Computed values

formula	symmetry	theory	permittivity at 633 nm (ε1)	permittivity at 633 nm (ε2)
Ca2TiPt7P3	I-4m2	r2SCAN meta-GGA	2.8	22
WNi3Rh	P21/m	r2SCAN meta-GGA	6.0	36
Zr4InGe7	I-4m2	r2SCAN meta-GGA	8.5	27
HfCuP2	P4/nmm	r2SCAN meta-GGA	2.0	21
VMoP2	No. 164	r2SCAN meta-GGA	2.3	23
TaRhIrCu	No. 216	r2SCAN meta-GGA	8.7	20
PrFeSi	No. 129	r2SCAN meta-GGA	0.72	14
Ca3Ag2Zn4	No. 12	r2SCAN meta-GGA	-12	11
Mg4Sn5	No. 139	r2SCAN meta-GGA	-27	24
NpFe2Si2	I4/mmm	r2SCAN meta-GGA	0.40	18
Sn6AsTe3Se2	C2/m	r²SCAN+rVV10	-16	52
Pd12AgSn3	No. 123	r2SCAN meta-GGA	-8.9	23
ScCoBC	No. 129	r2SCAN meta-GGA	0.68	19
SrW2Si2C	No. 123	r2SCAN meta-GGA	6.2	21
ScNiZn2	No. 216	r2SCAN meta-GGA	-9.1	14
VNi12Sn3	No. 123	r2SCAN meta-GGA	-11	26
Y2AgAu3	P-3m1	r2SCAN meta-GGA	-5.9	9.6
MgZr2Ni2	No. 127	r2SCAN meta-GGA	-0.92	21
La2PtCu3	No. 25	r2SCAN meta-GGA	-3.4	8.9
MgIn5Ga2	No. 139	r2SCAN meta-GGA	-40	19
Sc3MgPd2	P4/mmm	r2SCAN meta-GGA	-5.5	11
CaRh2Zn9	I41/amd	r2SCAN meta-GGA	-8.8	16
Ca8Pt2Au3	Cmmm	r2SCAN meta-GGA	-11	9.9
ScPdAu	Cmcm	r2SCAN meta-GGA	-2.0	10